Computed values

formula, symmetry, case, method, remark, result
monoclinic Bi₂O₃ (bismuth sesquioxide), "P2₁/c, no. 14", self-trapped electron, r²SCAN, -, trapping energy 0.28 eV; level below conduction band 1.56 eV; distortion energy 1.28 eV
monoclinic LiAuF₄ (lithium tetrafluoroaurate), "C2/c, no. 15", self-trapped electron, r²SCAN, -, trapping energy 1.25 eV; level below conduction band 2.52 eV; distortion energy 1.27 eV; hopping barrier 0.51 eV
monoclinic YCuTeS, "P2₁/c, no. 14", self-trapped electron, r²SCAN, no self-trapped carrier was found, trapping energy 0.00 eV
YAl7N8, Cm, self-trapped hole, r²SCAN, -, trapping energy 0.49 eV; level above valence band 1.22 eV; distortion energy 0.73 eV